First-principles data

compound  system  theory  remark  lattice constant along the armchair direction [Å]  lattice constant along the zigzag direction [Å]  thickness t between the top and bottom planes of atoms [Å]  armchair component of the polar cation displacement [Å]  2D polarisation P_∥ parallel to the layer [pC/m]  electrostatic potential step ΔV (upper minus lower vacuum) [V]
an SnS-type monolayer of SnGeTe2 (Ge and Te above, Sn and Te below)  relaxed from a polar start  r2SCAN+rVV10  not checked against measurements  4.620  4.321  2.94  0.349  335  -0.316